DFT results

Cd4SSeTe2 (P-42m), +6.75% shear strain between [001] and [100]; Stillinger-Weber (force field); E$_{strain}$ 12.97 meV atom⁻¹; stress in shear 2.053 GPa
Au, -3% uniaxial strain along [001]; OFR2 (remark: doubtful: the k-mesh, or the interpolation on it, may be too coarse); E$_{strain}$ -0.237 meV atom⁻¹; σ (uniaxial, tension positive) -0.557 GPa
GaAl$_{2}$NP$_{2}$ (P3m1), +0.5% biaxial strain in the (0001) plane; PET-OMAD-S (machine-learned potential); E$_{strain}$ 0.507 meV atom⁻¹; average in-plane stress (tensile positive) 0.976 GPa
CrSi$_{2}$ (Fddd), +3% biaxial strain in the (001) plane, other dimensions held; GGA-PBEsol; E$_{strain}$ 27.48 meV atom⁻¹; average in-plane stress (tensile positive) 11.65 GPa